Simulation summary

According to DFT (LDA), Hg5S4Te [I-4m2] has a bulk modulus B0 of 60 GPa.

At the DFT (PBEsol) level, HgP4 [P21/c] shows a bulk modulus B0 of 47 GPa.

According to DFT (r2SCAN), ZnRh [Pm-3m] has a bulk modulus B0 of 187 GPa.

According to SevenNet-l3i5 (machine-learned potential), Cu2Zn3O5 [R3m] has a bulk modulus B0 of 127 GPa.